Relaxed structures from a DFT study of Al(CH3)3 adsorbed on Al-terminated Al3Ti(110) precovered with 6.4 I per nm²

They can include metastable forms and reference structures, such as a clean host or a free molecule. Learned potentials proposed many of the starting structures, and made any amorphous part.

A slab (Al67C3H9I9Ti18), relaxed in rev-vdW-DF2 with the first 48 atoms held:
106
Lattice="10.842 0 0 -2.7105 12.9145 0 0 0 27.5" pbc="T T F"
Al 1.355 2.152 6
Al 4.066 2.152 6
Al 6.776 2.152 6
Al 9.487 2.152 6
Al -1.355 6.457 6
Al 1.355 6.457 6
Al 4.066 6.457 6
Al 6.776 6.457 6
Al -1.355 10.762 6
Al 1.355 10.762 6
Al 4.066 10.762 6
Al 6.776 10.762 6
Al 0 0 7.355
Ti 2.711 0 7.355
Al 5.421 0 7.355
Ti 8.132 0 7.355
Ti 0 4.305 7.355
Al 2.71 4.305 7.355
Ti 5.421 4.305 7.355
Al 8.132 4.305 7.355
Al 0 8.61 7.355
Ti 2.711 8.61 7.355
Al 5.421 8.61 7.355
Ti 8.131 8.61 7.355
Al 1.355 2.152 8.71
Al 4.066 2.152 8.71
Al 6.776 2.152 8.71
Al 9.487 2.152 8.71
Al -1.355 6.457 8.71
Al 1.355 6.457 8.71
Al 4.066 6.457 8.71
Al 6.776 6.457 8.71
Al -1.355 10.762 8.71
Al 1.355 10.762 8.71
Al 4.066 10.762 8.71
Al 6.776 10.762 8.71
Ti 0 0 10.066
Al 2.711 0 10.066
Ti 5.421 0 10.066
Al 8.132 0 10.066
Al 0 4.305 10.066
Ti 2.71 4.305 10.066
Al 5.421 4.305 10.066
Ti 8.132 4.305 10.066
Ti 0 8.61 10.066
Al 2.711 8.61 10.066
Ti 5.421 8.61 10.066
Al 8.131 8.61 10.066
Al 1.342 2.151 11.412
Al 4.065 2.185 11.395
Al 6.786 2.167 11.362
Al 9.476 2.169 11.37
Al -1.34 6.445 11.372
Al 1.353 6.456 11.377
Al 4.049 6.469 11.375
Al 6.777 6.456 11.434
Al -1.358 10.729 11.396
Al 4.081 10.746 11.366
Al 1.366 10.76 11.406
Al 6.77 10.751 11.363
Ti 2.714 0.002 12.704
Ti 8.131 0.005 12.705
Ti -0.017 4.263 12.838
Ti 5.395 4.291 12.84
Ti 2.728 8.64 12.839
Ti 8.158 8.615 12.849
Al 10.832 0.022 12.926
Al 2.678 4.277 12.91
Al 8.099 4.292 12.923
Al 0.031 8.631 12.917
Al 5.454 8.611 12.921
Al 2.718 12.884 12.941
Al 6.752 2.104 14.029
Al 4.118 6.388 13.995
Al 1.36 6.454 13.996
Al 9.439 6.505 13.992
Al 4.049 10.771 14.045
Al 6.8 10.798 14.02
Al -1.294 10.929 14.048
Al 4.022 2.007 14.056
Al 9.494 2.128 14.079
Al 1.351 2.067 14.205
Al 1.362 10.822 14.188
Al 6.778 6.444 14.265
I 4.426 3.666 16.049
I -0.151 5.18 15.978
I 2.931 7.762 15.967
I -1.894 9.293 15.998
I 8.042 2.168 16.401
I 5.442 10.944 16.364
I 1.079 1.365 16.707
I 1.521 11.5 16.746
I 6.787 6.443 16.88
H 0.235 8.001 17.782
C 0.586 8.033 18.826
H 1.307 7.208 18.951
H 3.888 9.29 18.969
Al 1.354 9.79 19.334
H -0.292 7.803 19.453
H -0.83 11.182 19.522
C 3.295 9.885 19.684
H 3.688 10.915 19.672
C 0.124 11.144 20.073
H 0.544 12.162 20.083
H 3.512 9.473 20.686
H -0.123 10.889 21.119

A slab (Al67C3H9I9Ti18), relaxed in rev-vdW-DF2 with the first 48 atoms held:
106
Lattice="10.842 0 0 -2.7105 12.9145 0 0 0 27.5" pbc="T T F"
Al 1.355 2.152 6
Al 4.066 2.152 6
Al 6.776 2.152 6
Al 9.487 2.152 6
Al -1.355 6.457 6
Al 1.355 6.457 6
Al 4.066 6.457 6
Al 6.776 6.457 6
Al -1.355 10.762 6
Al 1.355 10.762 6
Al 4.066 10.762 6
Al 6.776 10.762 6
Al 0 0 7.355
Ti 2.711 0 7.355
Al 5.421 0 7.355
Ti 8.132 0 7.355
Ti 0 4.305 7.355
Al 2.71 4.305 7.355
Ti 5.421 4.305 7.355
Al 8.132 4.305 7.355
Al 0 8.61 7.355
Ti 2.711 8.61 7.355
Al 5.421 8.61 7.355
Ti 8.131 8.61 7.355
Al 1.355 2.152 8.71
Al 4.066 2.152 8.71
Al 6.776 2.152 8.71
Al 9.487 2.152 8.71
Al -1.355 6.457 8.71
Al 1.355 6.457 8.71
Al 4.066 6.457 8.71
Al 6.776 6.457 8.71
Al -1.355 10.762 8.71
Al 1.355 10.762 8.71
Al 4.066 10.762 8.71
Al 6.776 10.762 8.71
Ti 0 0 10.066
Al 2.711 0 10.066
Ti 5.421 0 10.066
Al 8.132 0 10.066
Al 0 4.305 10.066
Ti 2.71 4.305 10.066
Al 5.421 4.305 10.066
Ti 8.132 4.305 10.066
Ti 0 8.61 10.066
Al 2.711 8.61 10.066
Ti 5.421 8.61 10.066
Al 8.131 8.61 10.066
Al 1.344 2.154 11.408
Al 4.067 2.187 11.397
Al 6.782 2.165 11.362
Al 9.473 2.17 11.369
Al -1.339 6.445 11.375
Al 1.356 6.459 11.376
Al 4.05 6.467 11.372
Al 6.776 6.458 11.434
Al -1.355 10.729 11.396
Al 4.078 10.745 11.368
Al 6.768 10.748 11.362
Al 1.368 10.762 11.411
Ti 2.709 -0.001 12.705
Ti 5.423 12.912 12.702
Ti -0.017 4.269 12.842
Ti 5.393 4.295 12.849
Ti 2.728 8.649 12.836
Ti 8.159 8.62 12.843
Al 10.835 0.03 12.943
Al 2.676 4.284 12.907
Al 8.097 4.298 12.924
Al 0.034 8.635 12.911
Al 5.455 8.622 12.923
Al 2.723 12.884 12.928
Al 4.014 1.981 14.046
Al 6.755 2.106 14.021
Al 4.116 6.409 13.989
Al 1.355 6.459 13.996
Al 9.437 6.519 13.996
Al 6.803 10.806 14.025
Al 9.496 2.136 14.06
Al 4.058 10.783 14.071
Al -1.308 10.91 14.055
Al 1.354 2.082 14.198
Al 1.361 10.839 14.201
Al 6.777 6.467 14.262
I 4.552 3.697 15.948
I -0.197 5.158 15.97
I 2.879 7.733 15.986
I -1.752 9.25 16.035
I 8.073 2.047 16.388
I 5.499 10.81 16.392
I 1.605 11.503 16.713
I 1.146 1.398 16.758
I 6.766 6.468 16.881
H 2.427 4.929 18.095
H 4.448 1.323 18.389
C 2.004 4.544 19.038
H 0.925 4.766 19.044
H 4.992 2.836 19.142
C 4.27 2.008 19.234
Al 2.394 2.629 19.341
H 2.459 5.143 19.848
H 4.528 1.446 20.149
H 0.053 1.781 20.134
H 1.239 0.453 20.2
C 1.103 1.535 20.358
H 1.251 1.717 21.438

A slab (Al67C3H9I9Ti18), relaxed in rev-vdW-DF2 with the first 48 atoms held:
106
Lattice="10.842 0 0 -2.7105 12.9145 0 0 0 27.5" pbc="T T F"
Al 1.355 2.152 6
Al 4.066 2.152 6
Al 6.776 2.152 6
Al 9.487 2.152 6
Al -1.355 6.457 6
Al 1.355 6.457 6
Al 4.066 6.457 6
Al 6.776 6.457 6
Al -1.355 10.762 6
Al 1.355 10.762 6
Al 4.066 10.762 6
Al 6.776 10.762 6
Al 0 0 7.355
Ti 2.711 0 7.355
Al 5.421 0 7.355
Ti 8.132 0 7.355
Ti 0 4.305 7.355
Al 2.71 4.305 7.355
Ti 5.421 4.305 7.355
Al 8.132 4.305 7.355
Al 0 8.61 7.355
Ti 2.711 8.61 7.355
Al 5.421 8.61 7.355
Ti 8.131 8.61 7.355
Al 1.355 2.152 8.71
Al 4.066 2.152 8.71
Al 6.776 2.152 8.71
Al 9.487 2.152 8.71
Al -1.355 6.457 8.71
Al 1.355 6.457 8.71
Al 4.066 6.457 8.71
Al 6.776 6.457 8.71
Al -1.355 10.762 8.71
Al 1.355 10.762 8.71
Al 4.066 10.762 8.71
Al 6.776 10.762 8.71
Ti 0 0 10.066
Al 2.711 0 10.066
Ti 5.421 0 10.066
Al 8.132 0 10.066
Al 0 4.305 10.066
Ti 2.71 4.305 10.066
Al 5.421 4.305 10.066
Ti 8.132 4.305 10.066
Ti 0 8.61 10.066
Al 2.711 8.61 10.066
Ti 5.421 8.61 10.066
Al 8.131 8.61 10.066
Al 1.346 2.149 11.421
Al 4.079 2.179 11.382
Al 6.786 2.157 11.365
Al 9.468 2.155 11.361
Al -1.342 6.442 11.384
Al 1.361 6.462 11.378
Al 4.046 6.468 11.368
Al 6.769 6.456 11.425
Al -1.346 10.742 11.402
Al 6.753 10.747 11.379
Al 1.379 10.776 11.398
Al 4.069 10.762 11.402
Ti 8.135 8.616 12.73
Ti -0.001 12.886 12.715
Ti -0.014 4.3 12.841
Ti 5.399 4.32 12.84
Ti 2.722 8.664 12.831
Ti 5.429 12.9 12.769
Al 2.685 4.285 12.933
Al 8.106 4.342 12.927
Al 0.005 8.639 12.939
Al 5.441 8.634 12.907
Al 2.72 12.911 12.893
Al 0.019 0.002 12.966
Al 3.987 2.006 14.019
Al 6.737 2.166 13.989
Al 9.547 2.196 13.976
Al 4.121 6.434 13.985
Al 1.344 6.463 13.999
Al 9.43 6.58 14.035
Al 1.331 10.81 14.143
Al 6.823 10.777 14.076
Al 1.359 2.081 14.206
Al 6.784 6.534 14.243
Al -1.347 10.79 14.162
Al 4.072 10.81 14.208
I 4.923 3.504 15.981
I -0.243 5.105 15.973
I 2.833 7.672 16.007
I 8.224 1.306 16.117
I -1.169 9.555 16.516
I 5.752 10.299 16.467
I 2.157 11.791 16.47
I 1.343 1.502 16.743
I 6.896 6.511 16.846
H 1.836 9.373 18.858
H 0.903 7.854 18.981
H 0.239 12.322 19.163
C 1.055 8.848 19.432
Al -0.627 9.889 19.537
H -1.515 12.325 19.466
H 8.512 7.911 19.579
H 7.647 9.465 19.618
C -0.563 11.847 19.749
C 8.543 8.936 19.98
H 1.46 8.679 20.446
H -0.38 12.105 20.808
H 8.442 8.855 21.077
